| formula | case | method | remark | lower limit of log10 r_uptake(Mo(110)) − log10 r_uptake(Si3N4) at 400 °C | lower limit of log10 r_uptake(Mo(110)) − log10 r_uptake(Si3N4) at 550 °C | upper estimate of log10 of the uptake rate on Mo(110) relative to Si3N4 at 400 °C | upper estimate of log10 of the uptake rate on Mo(110) relative to Si3N4 at 550 °C |
|---|---|---|---|---|---|---|---|
| clean Mo(110) vs. a-Si3N4 bearing 4.3 NH2/nm² and 4.3 NH/nm² | initial uptake of MoCl5 after the inhibitor hexafluoroacetylacetone (enol) (100 Pa; a full layer wherever it stays), precursor at 10 Pa | transition-state theory on r2SCAN+rVV10 (no better than guessing on published processes) | this method missed its lab check on sticking probabilities; first steps on ideal surfaces, not a film's selectivity; one patch of a glass that a learned potential made; the limits are for a further step that takes 1 s or no time; the slab has a lower form; this approach missed its lab check on selectivity; uptake on Mo(110) is rough; uptake on Si3N4 is rough | 0.8 | -1.7 | 3.3 | 2.8 |